DFT results

Y3Se4 (space group C2/m, #12) | r2SCAN+rVV10 | width of the clear window above the lowest plasmon: 1.33 eV | width of the hyperbolic range of photon energy: 0.00 eV | chroma C*: 13 | lightness L*: 46 | redness a*: 0.00 | yellowness b*: -13
PrThPd6 (space group Fm-3m, #225) | r2SCAN | width of the clear window above the lowest plasmon: 0.47 eV | width of the hyperbolic range of photon energy: 0.00 eV | chroma C*: 3 | lightness L*: 77 | redness a*: 2 | yellowness b*: -3
L21 Co2FeAl | r2SCAN | width of the clear window above the lowest plasmon: 0.00 eV | width of the hyperbolic range of photon energy: 0.00 eV | chroma C*: 13 | lightness L*: 86 | redness a*: -10 | yellowness b*: 9
Y4Bi3Te (space group I4/mmm, #139) | r2SCAN | width of the clear window above the lowest plasmon: 0.00 eV | width of the hyperbolic range of photon energy: 0.00 eV | chroma C*: 1 | lightness L*: 68.3 | redness a*: -1 | yellowness b*: 0.0
La4Bi3Se (space group P2/c, #13) | r2SCAN | width of the clear window above the lowest plasmon: 0.29 eV | width of the hyperbolic range of photon energy: 0.00 eV | chroma C*: 2 | lightness L*: 66 | redness a*: 0.00 | yellowness b*: -2
Ca4InO5 (space group I4/m, #87) | r2SCAN+rVV10 | width of the clear window above the lowest plasmon: 2.02 eV | width of the hyperbolic range of photon energy: 1.48 eV | chroma C*: 7 | lightness L*: 39 | redness a*: 3 | yellowness b*: -6
Ho5S7 (space group C2/m) | r2SCAN | width of the clear window above the lowest plasmon: 0.21 eV | width of the hyperbolic range of photon energy: 0.60 eV | chroma C*: 9 | lightness L*: 46 | redness a*: 1 | yellowness b*: -9
KSmB12 (space group Fm-3m) | r2SCAN | width of the clear window above the lowest plasmon: 1.30 eV | width of the hyperbolic range of photon energy: 0.00 eV | chroma C*: 3 | lightness L*: 65 | redness a*: -2 | yellowness b*: 2
TaNb2WS8 (space group Imm2, #44) | r2SCAN | width of the clear window above the lowest plasmon: 0.00 eV | width of the hyperbolic range of photon energy: 0.17 eV | chroma C*: 9 | lightness L*: 61 | redness a*: -2 | yellowness b*: -8
Al11S16 (space group P-4m2, #115) | r2SCAN | width of the clear window above the lowest plasmon: 3.40 eV | width of the hyperbolic range of photon energy: 0.00 eV | chroma C*: 6 | lightness L*: 46 | redness a*: -1 | yellowness b*: -6
Sc2HCl2 (space group C2/m, #12) | r2SCAN | width of the clear window above the lowest plasmon: 0.33 eV | width of the hyperbolic range of photon energy: 0.16 eV | chroma C*: 2 | lightness L*: 63 | redness a*: -1 | yellowness b*: -2
MgHf3N4 (space group Pm-3m, #221) | r2SCAN | width of the clear window above the lowest plasmon: 1.01 eV | width of the hyperbolic range of photon energy: 0.00 eV | chroma C*: 41 | lightness L*: 75 | redness a*: -13 | yellowness b*: 38
LiSc3O4 (space group I4/mmm, #139) | r2SCAN | width of the clear window above the lowest plasmon: 3.33 eV | width of the hyperbolic range of photon energy: 0.27 eV | chroma C*: 14 | lightness L*: 91 | redness a*: -5 | yellowness b*: 13
cubic perovskite strontium chromite | r2SCAN | width of the clear window above the lowest plasmon: 0.02 eV | chroma C*: 17 | lightness L*: 58 | redness a*: -16 | yellowness b*: 7 | least plasma energy over polarisations: 1.43 eV
Ta2NbWS8 (space group Imm2, #44) | r2SCAN | width of the clear window above the lowest plasmon: 0.82 eV | width of the hyperbolic range of photon energy: 0.21 eV | chroma C*: 7 | lightness L*: 61 | redness a*: -2 | yellowness b*: -7
Y3Se2S (space group Immm) | r2SCAN | width of the clear window above the lowest plasmon: 0.00 eV | width of the hyperbolic range of photon energy: 0.00 eV | chroma C*: 37 | lightness L*: 83 | redness a*: -2 | yellowness b*: 37
Sc2ZrN3 (space group Immm) | r2SCAN | width of the clear window above the lowest plasmon: 0.62 eV | width of the hyperbolic range of photon energy: 0.00 eV | chroma C*: 58 | lightness L*: 37 | redness a*: 54 | yellowness b*: -21
In3S4 (space group P-43m, #215) | r2SCAN+rVV10 | width of the clear window above the lowest plasmon: 0.49 eV | width of the hyperbolic range of photon energy: 0.00 eV | chroma C*: 15 | lightness L*: 40 | redness a*: -1 | yellowness b*: -15
Y2AsO (space group R-3m, #166) | r2SCAN | width of the clear window above the lowest plasmon: 0.03 eV | width of the hyperbolic range of photon energy: 0.00 eV | chroma C*: 4 | lightness L*: 60.9 | redness a*: 4 | yellowness b*: 0.0
orthorhombic copper monosulfide (space group Cmcm, #63) | r2SCAN+rVV10 | width of the clear window above the lowest plasmon: 0.44 eV | width of the hyperbolic range of photon energy: 1.01 eV | chroma C*: 15 | lightness L*: 51 | redness a*: -4 | yellowness b*: -14
Mg5Ta3N8 (space group R-3m) | r2SCAN | width of the clear window above the lowest plasmon: 0.25 eV | width of the hyperbolic range of photon energy: 0.11 eV | chroma C*: 8 | lightness L*: 53 | redness a*: -2 | yellowness b*: -8
Mg3Bi2O (space group Cmcm, #63) | r2SCAN+rVV10 | width of the clear window above the lowest plasmon: 0.00 eV | width of the hyperbolic range of photon energy: 1.90 eV | chroma C*: 24 | lightness L*: 78 | redness a*: -1 | yellowness b*: 24
Li3Ta12O31 (space group Pm) | r2SCAN | width of the clear window above the lowest plasmon: 2.82 eV | width of the hyperbolic range of photon energy: 0.54 eV | chroma C*: 3 | lightness L*: 45 | redness a*: 0.00 | yellowness b*: -3
HfTi3N4 (space group Cmmm, #65) | r2SCAN | width of the clear window above the lowest plasmon: 0.00 eV | width of the hyperbolic range of photon energy: 0.00 eV | chroma C*: 45 | lightness L*: 89 | redness a*: -7 | yellowness b*: 45
Ba2YCu2CoO7 (space group Pmmm, #47) | r2SCAN | width of the clear window above the lowest plasmon: 0.00 eV | width of the hyperbolic range of photon energy: 1.19 eV | chroma C*: 14 | lightness L*: 49 | redness a*: 14 | yellowness b*: 2
Sr3Ta4O12 (space group Im-3m) | r2SCAN | width of the clear window above the lowest plasmon: 2.92 eV | width of the hyperbolic range of photon energy: 0.00 eV | chroma C*: 53 | lightness L*: 23 | redness a*: 53 | yellowness b*: -3
NaB6 (space group Pm-3m, #221) | r2SCAN | width of the clear window above the lowest plasmon: 1.38 eV | width of the hyperbolic range of photon energy: 0.00 eV | chroma C*: 87 | lightness L*: 68 | redness a*: 43 | yellowness b*: 76
perovskite NaMoO3 | r2SCAN | width of the clear window above the lowest plasmon: 1.24 eV | width of the hyperbolic range of photon energy: 0.00 eV | chroma C*: 88 | lightness L*: 70 | redness a*: 43 | yellowness b*: 77
HgSbP (space group R3m) | r2SCAN | width of the clear window above the lowest plasmon: 0.60 eV | width of the hyperbolic range of photon energy: 0.00 eV | chroma C*: 4 | lightness L*: 75 | redness a*: -3 | yellowness b*: -2
Cs6ScS4 (space group P63mc) | r2SCAN+rVV10 | width of the clear window above the lowest plasmon: 0.43 eV | width of the hyperbolic range of photon energy: 0.08 eV | chroma C*: 9 | lightness L*: 35 | redness a*: -1 | yellowness b*: -8
4Ha-tantalum diselenide | r2SCAN+rVV10 | width of the clear window above the lowest plasmon: 0.51 eV | width of the hyperbolic range of photon energy: 0.17 eV | chroma C*: 5 | lightness L*: 62 | redness a*: 1 | yellowness b*: -5
LaTa2O6 (space group C2/m, #12) | r2SCAN | width of the clear window above the lowest plasmon: 2.92 eV | width of the hyperbolic range of photon energy: 1.56 eV | chroma C*: 5 | lightness L*: 44 | redness a*: 5 | yellowness b*: 0.0